Computed values

Fe2Pt5Zn (I4/mmm), FM state by DFT-HSE06 → DOS within ~0.4 eV of EF 0.389 states/eV per atom, spin polarisation near the Fermi level -27.76 %, largest on-site spin moment 3.637 μ_B
Lu3PBi2 (P-3m1) by SevenNet-0 (machine-learned potential) → G_VRH 24.36 GPa, Young's modulus (Voigt–Reuss–Hill average) 65.28 GPa, elastic tensor component C11 94.13 GPa, elastic tensor component C12 45.06 GPa, elastic tensor component C13 59.86 GPa, elastic tensor component C33 97.96 GPa
Bi2SSe2 (C2/m) by DFT-r2SCAN → theoretical direct gap Eg,dir 0.886 eV
ordered Hf0.75Zr0.25S1.25Te0.75 (P3m1) by HSE06+D3(BJ) → theoretical electronic band gap 0.00 eV